First-principles data

crystal	space group	functional	result
ZrMnCoSi2	I-4m2	r2SCAN + spin-orbit coupling	MAE per unit volume -0.57 MJ/m³; magnetocrystalline anisotropy (MCA) -0.13 meV per magnetic atom
Co4Ni7Cu	P-3m1	r2SCAN + spin-orbit coupling	MAE per unit volume 0.86 MJ/m³; magnetocrystalline anisotropy (MCA) 0.062 meV per magnetic atom; magnetocrystalline anisotropy field μ₀H_A 1.9 T; hardness parameter κ 0.93; BH_max limit 248 kJ/m³
Ni3In	Pmmn	r2SCAN + spin-orbit coupling	MAE per unit volume 0.26 MJ/m³; magnetocrystalline anisotropy (MCA) 0.028 meV per magnetic atom
CrScNa2S4	P2/m	r2SCAN + spin-orbit coupling	MAE per unit volume 0.0045 MJ/m³; magnetocrystalline anisotropy (MCA) 0.0043 meV per magnetic atom
Sr6YFeB6O18	R-3	r2SCAN + spin-orbit coupling	MAE per unit volume 0.013 MJ/m³; magnetocrystalline anisotropy (MCA) 0.033 meV per magnetic atom
ZnAuPdMn	I-4m2	r2SCAN + spin-orbit coupling	MAE per unit volume 0.20 MJ/m³; magnetocrystalline anisotropy (MCA) 0.074 meV per magnetic atom; magnetocrystalline anisotropy field μ₀H_A 0.59 T; hardness parameter κ 0.59
V2NbAs3	Pmc2_1	r2SCAN + spin-orbit coupling	MAE per unit volume 0.30 MJ/m³; magnetocrystalline anisotropy (MCA) 0.092 meV per magnetic atom
Ga3Ni12Co	P4/mmm	r2SCAN + spin-orbit coupling	MAE per unit volume 0.27 MJ/m³; magnetocrystalline anisotropy (MCA) 0.050 meV per magnetic atom; magnetocrystalline anisotropy field μ₀H_A 1.4 T; hardness parameter κ 1.20; BH_max limit 47 kJ/m³